Within r2SCAN, quasi-harmonic to first order, NiTh4N4 in I4/mmm is found to have a coefficient of linear thermal expansion parallel to c at 300 K from DFT with the r2SCAN functional of 7.1 ×10⁻⁶ K⁻¹.